Simulation summary

Task: estimate the r²SCAN result for Mg₃Pd₄Zn (space group I4/mmm).
Answer: ħω_p (intraband, unscreened) 7.11 eV, smallest eigenvalue of the unscreened plasma frequency tensor 5.60 eV, ħω of the lowest plasmon 14.84 eV, localised surface plasmon Q factor (−ε1/ε2) for 633 nm light 0.97, solar absorptance of an opaque sample 27 % and fraction of daylight transmitted by a 10-nm-thick film 41 %

Q: What does r²SCAN give for Nb₆MoCo (space group I4/mmm)?
A: The ħω_p (intraband, unscreened) is 5.61 eV, the smallest eigenvalue of the unscreened plasma frequency tensor is 4.48 eV, the ħω of the lowest plasmon is 11.52 eV, the localised surface plasmon Q factor (−ε1/ε2) for 633 nm light is 0.25, the solar absorptance of an opaque sample is 32 % and the fraction of daylight transmitted by a 10-nm-thick film is 15 %.

Task: estimate the r²SCAN result for SrLa₂MgRu (space group P4/mmm).
Answer: ħω_p (intraband, unscreened) 2.88 eV, ħω of the lowest plasmon 10.41 eV, localised surface plasmon Q factor (−ε1/ε2) for 633 nm light 0.30, solar absorptance of an opaque sample 41 %, fraction of daylight transmitted by a 10-nm-thick film 35 % and energy width ΔE of the hyperbolic window 0.00 eV

Task: estimate the r²SCAN result for Cu₄Ge (space group Imma).
Answer: ħω_p (intraband, unscreened) 6.53 eV, smallest eigenvalue of the unscreened plasma frequency tensor 6.07 eV, ħω of the lowest plasmon 15.76 eV, localised surface plasmon Q factor (−ε1/ε2) for 633 nm light 0.80, solar absorptance of an opaque sample 29 % and fraction of daylight transmitted by a 10-nm-thick film 28 %